First-principles data

* Zr2SSe3 [P-3m1]: SCAN me* 0.48 mₑ
* B2NP [R3m]: GFN1-xTB (tight binding) me* 0.70 mₑ
* Ba3SrTa2O9 (barium strontium tantalum oxide) [P-3m1], -3% biaxial strain in the (0001) plane: LDA me* 0.59 mₑ
* GeSi2 [Cm], +0.8% uniaxial strain along [010]: PBE (remark: doubtful) me* 0.25 mₑ
* SnGeSTe [R3m]: PBEsol me* 0.30 mₑ
* CuC5N3H4S [P21], +0.5% biaxial strain in the (001) plane: r2SCAN+D3(BJ) (remark: doubtful: the k-points may have missed a band edge, or a crossing of bands) me* 5.78 mₑ
* BaPbZrSnO6 [P4mm]: PBE me* 0.44 mₑ
* Li4AuF5 (lithium gold fluoride) [R-3m], on the lattice of Li4AgF5: PBE me* 2.10 mₑ